First-principles data

compound; case; theory; result
aniline adsorbed on bare Ni(111); coverage 1.20 per nm², intact; vdW-DF2; d_min(N_ads-Ni_surf) 2.18 Å
SiOCH(CH2N(CH3)2)(CH3) adsorbed on Ni-terminated δ-Ni2Si(100) (axes b < a < c); -; rev-vdW-DF2; "d_min(N–Ni), adsorbate N to surface Ni 2.07 Å; d_min(Si–Ni), adsorbate Si to surface Ni 2.27 Å; shortest bond between an Si atom of the adsorbate and an Si atom of the surface 2.55 Å; longest C-C bond length in the adsorbate 1.54 Å; longest carbon-nitrogen bond length in the adsorbate 1.50 Å; internal C-O bond length of the adsorbate 1.44 Å"